We ran RPBE on TiSiN₂O (space group Cc) ((001) biaxial strain, ε = +1.2%) and found that its calculated direct band gap is 2.501 eV.